Computed values

1. CH3CH* dissociation to CH2CH* + H* at the (10-15) surface of ruthenium: RPBE//rev-vdW-DF2 activation barrier relative to the adsorbed reactant 0.35 eV